DFT results

## AlIn7Sb8 (1 1 0) [F-43m]
r2SCAN+rVV10 results
surface formation energy: 0.57 J m⁻²

## TaAgSi2O7 (0 0 1) [P4bm]
r2SCAN meta-GGA results
surface formation energy: 0.66 J m⁻²

## Au3Ag3Ge10P12 (40-41) [R3m]
r2SCAN+rVV10 results
remark: may be polar
surface formation energy: 1.03 J m⁻²

## Si4C4O (01-12) [P-3m1]
r2SCAN meta-GGA results
surface formation energy: 2.90 J m⁻²

## MgNaCs3Se2I2 (0 0 1) [I-4m2]
r2SCAN+rVV10 results
surface formation energy: 0.32 J m⁻²

## W2NdPrN6 (11-20) [R3]
r2SCAN meta-GGA results
surface formation energy: 1.47 J m⁻²

## GaBeBO4 (1 2 1) [I-4]
r2SCAN meta-GGA results
remark: may be polar
surface formation energy: 1.47 J m⁻²

## In4Se [I4/m], (312) surface
r2SCAN+rVV10 results
surface formation energy: 0.46 J m⁻²

## Sn3La4GeO14 (10-11) [R-3m]
r2SCAN meta-GGA results
remark: may be polar
surface formation energy: 1.27 J m⁻²

## MgCdSn2P4 [I-4], (312) surface
r2SCAN+rVV10 results
remark: may be polar
surface formation energy: 1.00 J m⁻²

## BaPt5Si [P4/mmm], (201) surface
DFT (PBEsol) results
remark: perhaps lowered by a distortion
surface formation energy: 0.77 J m⁻²

## Pt8Si3B (0 0 1) [Cm]
r2SCAN meta-GGA results
surface formation energy: 1.24 J m⁻²

## ZnP2N4 (10-11) [R-3]
r2SCAN meta-GGA results
surface formation energy: 2.14 J m⁻²

## Cs3Lu2Ge3TaTeO16 [Cm], (010) surface
r2SCAN meta-GGA results
surface formation energy: 0.95 J m⁻²

## Cs2TeSe2 [Cmc21], (001) surface
r2SCAN+rVV10 results
surface formation energy: 0.26 J m⁻²

## CaSr3B8O16 (0 1 0) [P-1]
r2SCAN meta-GGA results
surface formation energy: 0.37 J m⁻²

## PdAg2O3 (11-26) [R32]
r2SCAN meta-GGA results
remark: perhaps lowered by a distortion
surface formation energy: 0.76 J m⁻²

## Sc2Y2Te3Se2S2 (0 1 0) [P-1]
r2SCAN meta-GGA results
surface formation energy: 0.36 J m⁻²

## Pt6TiHf2Mg3 (1 0 3) [I4/mmm]
r2SCAN meta-GGA results
surface formation energy: 1.48 J m⁻²

## Zn2Mo (10-11) [P63/mmc]
DFT (PBEsol) results
surface formation energy: 2.20 J m⁻²

## Co3PtGa4 [P4/mmm], (201) surface
r2SCAN meta-GGA results
surface formation energy: 1.24 J m⁻²

## ZnSi2PN5 (3 0 -1) [P21]
r2SCAN meta-GGA results
surface formation energy: 1.59 J m⁻²

## zinc silicon diarsenide (1 0 3) [P-42c]
r2SCAN+rVV10 results
surface formation energy: 0.99 J m⁻²

## SiB2C4SOClF27 (0 0 1) [P1]
r2SCAN+D4 results
surface formation energy: 0.07 J m⁻²

## GdYAl2O6 [Pmn21], (211) surface
r2SCAN meta-GGA results
surface formation energy: 1.64 J m⁻²

## CoZn [C2221], (111) surface
r2SCAN meta-GGA results
surface formation energy: 1.72 J m⁻²

## Sr4Ta3VO12 [P4/mnc], (001) surface
r2SCAN meta-GGA results
surface formation energy: 1.23 J m⁻²

## ScOs2Ga [Fm-3m], (210) surface
r2SCAN meta-GGA results
surface formation energy: 1.65 J m⁻²

## Ga4O2F10 (0 1 0) [C2/m]
r2SCAN+rVV10 results
remark: may be polar
surface formation energy: 0.83 J m⁻²

## Mo3Nb2Ta (12-32) [P-3m1]
r2SCAN meta-GGA results
surface formation energy: 3.07 J m⁻²

## Rb2Si4O9 (11-22) [P63/m]
r2SCAN meta-GGA results
remark: perhaps lowered by a distortion
surface formation energy: 1.39 J m⁻²

## rutile tin(IV) oxide (1 1 0) [P42/mnm]
r2SCAN+rVV10 results
surface formation energy: 1.57 J m⁻²